First-principles data

- Hf3Al3N (Fd-3m): r2SCAN meta-GGA incompressibility 153 GPa
- cubic Ti₂C: r2SCAN meta-GGA incompressibility 148 GPa